First-principles data

Calculations on MgIn2GeN4 in #121 with r²SCAN (remark: no self-trapped carrier was found) yield a hole self-trapping energy of 0.00 eV.
Calculations on Cs2NaGaF6 in #225 with r²SCAN yield a hole self-trapping energy of 1.53 eV and a depth of the self-trapped hole's level of 4.09 eV.
With r²SCAN, we obtain for Na2TiGeO5 in P4/nmm a hole self-trapping energy of 0.51 eV and a depth of the self-trapped hole's level of 1.63 eV.
Calculations on ordered ZnBe4Se3.5S1.5 in #1 with r2SCAN+rVV10 (remark: no self-trapped carrier was found) yield a hole self-trapping energy of 0.00 eV.
With r2SCAN+rVV10, we obtain for Si4B4O7N4H2 in #5 (remark: no self-trapped carrier was found) a hole self-trapping energy of 0.00 eV.
Calculations on K4Zn2OS3 in #8 with r²SCAN yield a hole self-trapping energy of 0.48 eV and a depth of the self-trapped hole's level of 1.48 eV.
With r²SCAN, we obtain for CaSiO3 perovskite in #140 a hole self-trapping energy of 0.28 eV and a depth of the self-trapped hole's level of 1.21 eV.
With r²SCAN, we obtain for Ba3HSi5B7O24 in P1 a hole self-trapping energy of 0.74 eV and a depth of the self-trapped hole's level of 1.75 eV.
With r2SCAN+rVV10, we obtain for SeO2 in #61 a hole self-trapping energy of 0.11 eV and a depth of the self-trapped hole's level of 1.35 eV.
Calculations on Ba8Mo8O31(O2) in #1 with r²SCAN yield a hole self-trapping energy of 1.26 eV and a depth of the self-trapped hole's level of 2.50 eV.
With r²SCAN, we obtain for Sr2La2Sc2O7S in Cmmm a hole self-trapping energy of 0.59 eV and a depth of the self-trapped hole's level of 1.68 eV.
Calculations on MgZn3O4 in Cmcm with r²SCAN (remark: no self-trapped carrier was found) yield a hole self-trapping energy of 0.00 eV.
Calculations on PON in #24 with r2SCAN+rVV10 yield a hole self-trapping energy of 0.42 eV and a depth of the self-trapped hole's level of 1.34 eV.
Calculations on SrY2O4 in #160 with r²SCAN yield a hole self-trapping energy of 0.59 eV and a depth of the self-trapped hole's level of 1.61 eV.
Calculations on Na3GaSiO5 in Pna21 with r²SCAN yield a hole self-trapping energy of 1.03 eV and a depth of the self-trapped hole's level of 2.31 eV.
With r2SCAN+rVV10, we obtain for KNH2 in #11 a hole self-trapping energy of 0.61 eV and a depth of the self-trapped hole's level of 1.67 eV.
With r2SCAN+rVV10, we obtain for CaAl2Se4 in #82 a hole self-trapping energy of 0.40 eV and a depth of the self-trapped hole's level of 1.12 eV.
With r²SCAN, we obtain for NaSc8(NH)(NH2)3F20 in #6 a hole self-trapping energy of 1.52 eV and a depth of the self-trapped hole's level of 3.02 eV.
With r²SCAN, we obtain for Ba2HfTiO6 in Fm-3m a hole self-trapping energy of 0.27 eV and a depth of the self-trapped hole's level of 1.05 eV.
With r2SCAN+rVV10, we obtain for Be8BPO6N4 in #4 a hole self-trapping energy of 0.10 eV and a depth of the self-trapped hole's level of 1.03 eV.
Calculations on BN in #160 with r2SCAN+rVV10 (remark: no self-trapped carrier was found) yield a hole self-trapping energy of 0.00 eV.
With r²SCAN, we obtain for Na2GeO3 in #36 a hole self-trapping energy of 0.82 eV and a depth of the self-trapped hole's level of 2.00 eV.
Calculations on Y2CdF8 in P21/c with r²SCAN yield a hole self-trapping energy of 1.41 eV and a depth of the self-trapped hole's level of 3.70 eV.
With r²SCAN, we obtain for SnF3 in #148 a hole self-trapping energy of 1.49 eV and a depth of the self-trapped hole's level of 3.02 eV.